DFT results

Crystal & Space group & Theory & Shear modulus (Hill average) [GPa] & Young's modulus (Hill average) [GPa] & Elastic constant C11 [GPa] & Elastic constant C12 [GPa] & Elastic constant C13 [GPa] & Elastic constant C33 [GPa] \\
\hline
YGeTeO$_6$ & #149 & MACE-MPA-0 (machine-learned potential) & 59.49 & 154.8 & 227.2 & 110.4 & 87.90 & 165.5 \\